Computed values

orthorhombic Ga3Al3P5As [Pmm2, #25] by DFT-PBE -> a-axis lattice constant 3.923 Å, b-axis lattice constant 11.77 Å, lattice parameter c 5.532 Å
rhombohedral ordered Sn0.4Si0.6 [R3m, #160] by DFT-PBEsol -> a-axis lattice constant 4.127 Å, lattice parameter c 51.33 Å
trigonal ordered W0.25Mo0.75N [P-3m1, #164], Ta at the W position, 1 of 4 replaced by DFT (LDA) -> a-axis lattice constant 2.824 Å, lattice parameter c 11.32 Å, ⟨d⟩ from the doped site to its 6 NNs 2.201 Å, volumetric strain based on volume per atom 0.364 %
trigonal Pb3GeSi3C5 [P3m1, #156], Sb at the Pb position (site 1 of 3), 1 of 9 replaced by DFT-PBE -> a-axis lattice constant 3.549 Å, lattice parameter c 17.82 Å, ⟨d⟩ from the doped site to its 4 NNs 2.135 Å, volumetric strain based on volume per atom -0.826 %
MgO [R-3m] by DFT-PBEsol -> a-axis lattice constant 2.965 Å, lattice parameter c 59.31 Å
tetragonal ordered Ga0.5Al0.5P [P-4m2, #115] by DFT-PBE -> a-axis lattice constant 3.894 Å, lattice parameter c 5.498 Å
trigonal PdSe [P-3m1, #164] by DFT-PBE -> a-axis lattice constant 3.876 Å, lattice parameter c 5.760 Å
monoclinic YLuSi2O7 [C2, #5] by DFT-PBE -> a-axis lattice constant 6.830 Å, b-axis lattice constant 8.928 Å, lattice parameter c 4.754 Å, lattice parameter β (conventional cell) 102.1 degrees
triclinic ordered Mg0.5Zn0.5Cl2 [P-1, #2] by PBE+D3(BJ) -> a-axis lattice constant 3.584 Å, b-axis lattice constant 6.198 Å, lattice parameter c 6.200 Å, ρ_calc 2.961 g cm⁻³, nearest-neighbor distance averaged over all atoms 2.478 Å, mean nearest-neighbour (NN) distance of chlorine for a coordination number of 3 2.485 Å
PbCaTi2O6 [Pmm2] by DFT-PBEsol -> a-axis lattice constant 3.763 Å, b-axis lattice constant 7.597 Å, lattice parameter c 4.394 Å
ScAlN2 [R-3m], under +2% of biaxial strain in the (0001) plane ({111} on the underlying cubic axes) by DFT (LDA) -> a-axis lattice constant 3.062 Å, lattice parameter c 29.14 Å
Co3PtSi4 [R3], Ni substituting for Si (next to 6 Co, 1 Pt and 6 Si), 6.25% Ni by DFT-PBEsol -> a-axis lattice constant 6.318 Å, lattice parameter c 7.950 Å, ⟨d⟩ from the doped site to its 13 NNs 2.600 Å, volumetric strain based on volume per atom -0.100 %
Nb2Cr2CN [P4mm] by DFT-r2SCAN -> a-axis lattice constant 3.046 Å, lattice parameter c 7.298 Å, ρ_calc 7.743 g cm⁻³, nearest-neighbor distance averaged over all atoms 2.070 Å, minimum atomic pair distance r_min 2.008 Å
hexagonal NbMo3N4 [P-6m2, #187], W at the Nb position, 1 of 4 replaced by DFT-PBEsol -> a-axis lattice constant 2.853 Å, lattice parameter c 11.33 Å, ⟨d⟩ from the doped site to its 6 NNs 2.148 Å, volumetric strain based on volume per atom -0.403 %
zinc-blende SiGe [F-43m], C substituting for Ge, 12.5% C by DFT-PBEsol -> a-axis lattice constant 5.411 Å, ⟨d⟩ from the doped site to its 4 NNs 2.072 Å, volumetric strain based on volume per atom -7.679 %
zinc-blende InP [F-43m] by DFT-PBEsol -> a-axis lattice constant 5.870 Å [measured: a = 5.87 Å (cubic, single crystal)]
In2Ga4P5As [Pm], Ge substituting for P (site 4 of 5), 20% Ge by DFT-PBEsol -> a-axis lattice constant 7.006 Å, b-axis lattice constant 3.927 Å, lattice parameter c 9.889 Å, ⟨d⟩ from the doped site to its 4 NNs 2.475 Å, volumetric strain based on volume per atom 2.192 %
cubic ordered LaSe0.75S0.25 [Pm-3m, #221], I at the S position, 1 of 4 replaced by DFT-PBE -> a-axis lattice constant 6.092 Å, ⟨d⟩ from the doped site to its 6 NNs 3.273 Å, volumetric strain based on volume per atom 1.836 %
MgPb [P4/mmm] by DFT-PBE -> a-axis lattice constant 3.695 Å, lattice parameter c 3.872 Å, ρ_calc 7.272 g cm⁻³, nearest-neighbor distance averaged over all atoms 3.252 Å, minimum atomic pair distance r_min 3.252 Å
trigonal MgZn2O3 [P3m1, #156] by DFT-PBEsol -> a-axis lattice constant 3.256 Å, lattice parameter c 15.50 Å
orthorhombic ThAu2Al2 [Cmme, #67] by DFT-r2SCAN -> a-axis lattice constant 6.210 Å, b-axis lattice constant 6.223 Å, lattice parameter c 10.41 Å
tetragonal ordered Cd0.5Zn0.5Te [P-4m2, #115] by DFT-PBEsol -> a-axis lattice constant 4.413 Å, lattice parameter c 6.306 Å, ρ_calc 5.854 g cm⁻³, nearest-neighbor distance averaged over all atoms 2.678 Å, mean nearest-neighbour (NN) distance of zinc for a coordination number of 4 2.642 Å
trigonal Pt3NiAl6 [P3m1, #156], Hg at the Al position (site 1 of 6), 16.7% Hg-doped by DFT-PBEsol -> a-axis lattice constant 4.231 Å, lattice parameter c 10.33 Å, ⟨d⟩ from the doped site to its 6 NNs 2.631 Å, volumetric strain based on volume per atom 4.521 %
RbVF3 [Pm-3m], Sn substituting for V, 1 in 8 by DFT-PBEsol -> a-axis lattice constant 4.220 Å, ⟨d⟩ from the doped site to its 6 NNs 2.241 Å, volumetric strain based on volume per atom 5.258 %
orthorhombic Ni5Al3 [Cmmm, #65], Cu at the Ni position (next to 6 Al and 7 Ni), 20% Cu doping, -2% biaxial strain in the (001) plane ({110} in the parent tetragonal cell) by DFT-PBEsol -> a-axis lattice constant 6.449 Å, b-axis lattice constant 7.241 Å, lattice parameter c 3.843 Å, ⟨d⟩ from the doped site to its 13 NNs 2.560 Å, volumetric strain based on volume per atom 1.280 %
trigonal NbMoCN [P3m1, #156], W at the Nb position, 1 of 9 replaced by DFT-PBE -> a-axis lattice constant 2.926 Å, lattice parameter c 5.776 Å, ⟨d⟩ from the doped site to its 6 NNs 2.215 Å, volumetric strain based on volume per atom -0.502 %
SnGeO4 [P21/c] by DFT-PBEsol -> a-axis lattice constant 4.908 Å, b-axis lattice constant 4.911 Å, lattice parameter c 4.930 Å, ρ_calc 7.149 g cm⁻³, nearest-neighbor distance averaged over all atoms 1.920 Å, lattice parameter β (conventional cell) 93.36 degrees
hexagonal NbS [P-6m2, #187], Ta at the Nb position, 12.5% Ta-doped by DFT-r2SCAN -> a-axis lattice constant 3.294 Å, lattice parameter c 3.314 Å, ⟨d⟩ from the doped site to its 6 NNs 2.515 Å, volumetric strain based on volume per atom -0.193 %
monoclinic TiTaSi4 [C2, #5], Al at the Si position (site 1 of 4), 1 of 20 replaced by DFT-PBEsol -> a-axis lattice constant 3.527 Å, b-axis lattice constant 13.50 Å, lattice parameter c 3.600 Å, ⟨d⟩ from the doped site to its 6 NNs 2.573 Å, volumetric strain based on volume per atom 0.104 %
cubic TaC [F-43m, #216] by DFT-PBE -> a-axis lattice constant 4.829 Å
orthorhombic KLaTi2O6 [Amm2, #38], F at the O position (site 3 of 3), 1 of 18 replaced by DFT-PBE -> a-axis lattice constant 7.941 Å, b-axis lattice constant 5.572 Å, lattice parameter c 5.575 Å, ⟨d⟩ from the doped site to its 2 NNs 2.083 Å, volumetric strain based on volume per atom 0.229 %
monoclinic Hf2TiSe6 [C2/m, #12] by r2SCAN+D3(BJ) -> a-axis lattice constant 13.85 Å, b-axis lattice constant 3.685 Å, lattice parameter c 8.857 Å